Calculated properties

Crystal  System  Functional  Remark  Result
monolayer MoS$_{2}$ with an areal density of 2.9 nm⁻² of F substituted on the S sublattice  recoil ejection of MoF from the surface, kick along the outward normal to the group MoF as a whole with ligands that it shared with its neighbours, which has 3 Mo-S, 2 Mo-F and 1 F-Mo bonds to the surface and whose Mo lies 1.51 Å below the highest atom, 1.40 nm² cell at 0 K, one trajectory after a recoil of 11.29 eV, the departing fragment being the kicked atoms with any ligands that hung on them, less any that have broken away  r2SCAN molecular dynamics  -  rise of the departing fragment at a time of 133.88 fs 3.53 Å; rise of the departing fragment at a time of 164.79 fs 4.04 Å; rise of the departing fragment at a time of 193.4 fs 4.55 Å; rise of the departing fragment at a time of 231.2 fs 5.03 Å; rise of the departing fragment at a time of 267.16 fs 5.52 Å
initially bare amorphous InGaZnO4, then modified (O replaced by 2 F: 3.4 per nm²)  recoil ejection of GaF from the surface, kick along the outward normal to the group GaF as a whole with ligands that it shared with its neighbours, which has 2 Ga-O, 2 Ga-F and 1 F-Zn bonds to the surface and whose Ga lies 1.52 Å below the highest atom, 1.16 nm² cell at 0 K, one trajectory after a recoil of 14.89 eV, the departing fragment being the kicked atoms with any ligands that hung on them, less any that have broken away  r2SCAN molecular dynamics  a learned potential made the glass  rise of the departing fragment at a time of 130.69 fs 3.51 Å
MgO(100) with each replaced O exchanged for 2 F, 8.5 per nm², starting from the bare surface  recoil ejection of MgF from the surface, kick along the outward normal to the group MgF as a whole with ligands that it shared with its neighbours, which has 3 Mg-F, 1 Mg-O and 1 F-Mg bonds to the surface and whose Mg is outermost, 1.41 nm² cell at 0 K, one trajectory after a recoil of 9.7 eV, the departing fragment being the kicked atoms with any ligands that hung on them, less any that have broken away  r2SCAN molecular dynamics  -  rise of the departing fragment at a time of 99.52 fs 3.51 Å
reconstructed F-terminated a-HfO$_{2}$ surface  recoil ejection of HfF from the surface, kick along the outward normal to the group HfF as a whole with ligands that it shared with its neighbours, which has 4 Hf-O, 2 Hf-F and 1 F-Hf bonds to the surface and whose Hf lies 3.49 Å below the highest atom, 1.19 nm² cell at 0 K, one trajectory after a recoil of 26.12 eV, the departing fragment being the kicked atoms with any ligands that hung on them, less any that have broken away  r2SCAN molecular dynamics  a learned potential made the glass  rise of the departing fragment at a time of 231.98 fs 6.53 Å; rise of the departing fragment at a time of 260.64 fs 7.01 Å; rise of the departing fragment at a time of 292.29 fs 7.50 Å
fluorinated m-ZrO$_{2}$(001) (7.5 bridging F nm⁻²)  recoil ejection of Zr from the surface, kick along the outward normal to the Zr atom, which has 4 Zr-O and 2 Zr-F bonds to the surface and lies 1.14 Å below the highest atom, 1.07 nm² cell at 0 K, one trajectory after a recoil of 13.94 eV, the departing fragment being the kicked atoms with any ligands that hung on them, less any that have broken away  r2SCAN molecular dynamics  -  rise of the departing fragment at a time of 9.81 fs 0.52 Å; rise of the departing fragment at a time of 21.28 fs 1.05 Å; rise of the departing fragment at a time of 34.53 fs 1.58 Å; rise of the departing fragment at a time of 47.63 fs 2.01 Å; rise of the departing fragment at a time of 68.25 fs 2.55 Å; rise of the departing fragment at a time of 98.56 fs 3.00 Å
pristine Mo(110) after an uptake of 3.6 N atoms nm⁻²  recoil ejection of MoN from the surface, kick along the outward normal to the group MoN as a whole with ligands that it shared with its neighbours, which has 10 Mo-Mo and 2 N-Mo bonds to the surface and whose Mo lies 1.08 Å below the highest atom, 0.84 nm² cell at 0 K, one trajectory after a recoil of 10.93 eV, the departing fragment being the kicked atoms with any ligands that hung on them, less any that have broken away  r2SCAN molecular dynamics  -  rise of the departing fragment at a time of 13.41 fs 0.57 Å; rise of the departing fragment at a time of 26.56 fs 1.06 Å; rise of the departing fragment at a time of 40.89 fs 1.52 Å; rise of the departing fragment at a time of 59.49 fs 2.03 Å; rise of the departing fragment at a time of 78.94 fs 2.53 Å; rise of the departing fragment at a time of 101.29 fs 3.03 Å
pristine Al(110) after an uptake of 2.2 O atoms nm⁻²  recoil ejection of AlO from the surface, kick along the outward normal to the group AlO as a whole with ligands that it shared with its neighbours, which has 6 Al-Al, 1 Al-O and 2 O-Al bonds to the surface and whose Al lies 1.29 Å below the highest atom, 0.90 nm² cell at 0 K, one trajectory after a recoil of 8.59 eV, the departing fragment being the kicked atoms with any ligands that hung on them, less any that have broken away  r2SCAN molecular dynamics  -  rise of the departing fragment at a time of 8.66 fs 0.52 Å; rise of the departing fragment at a time of 17.92 fs 1.02 Å; rise of the departing fragment at a time of 29.14 fs 1.55 Å; rise of the departing fragment at a time of 40.02 fs 2.03 Å; rise of the departing fragment at a time of 53.2 fs 2.53 Å; rise of the departing fragment at a time of 69.17 fs 3.00 Å
fluorinated C-type In$_{2}$O$_{3}$(111) with 3.4 bridging F per nm²  recoil ejection of InF from the surface, kick along the outward normal to the group InF as a whole with ligands that it shared with its neighbours, which has 3 In-O, 2 In-F and 2 F-In bonds to the surface and whose In lies 1.50 Å below the highest atom, 1.78 nm² cell at 0 K, one trajectory after a recoil of 12.94 eV, the departing fragment being the kicked atoms with any ligands that hung on them, less any that have broken away  r2SCAN molecular dynamics  -  rise of the departing fragment at a time of 13.62 fs 0.57 Å; rise of the departing fragment at a time of 25.08 fs 1.01 Å; rise of the departing fragment at a time of 40.47 fs 1.52 Å; rise of the departing fragment at a time of 57.73 fs 2.01 Å; rise of the departing fragment at a time of 80.47 fs 2.52 Å; rise of the departing fragment at a time of 107.47 fs 3.03 Å
Si(100)-(2×1), with one H on each dimer atom  recoil ejection of SiH from the surface, kick 50° from the outward normal at a random open azimuth to the group SiH as a whole, which has 3 Si-Si bonds to the surface and whose Si lies 1.39 Å below the highest atom, 1.18 nm² cell at 0 K, one trajectory after a recoil of 10.14 eV, the departing fragment being the kicked atoms with any ligands that hung on them, less any that have broken away  r2SCAN molecular dynamics  -  rise of the departing fragment at a time of 10.08 fs 0.52 Å; rise of the departing fragment at a time of 21.02 fs 1.01 Å; rise of the departing fragment at a time of 36.19 fs 1.52 Å; rise of the departing fragment at a time of 56.91 fs 2.02 Å; rise of the departing fragment at a time of 80.11 fs 2.52 Å; rise of the departing fragment at a time of 105.1 fs 3.01 Å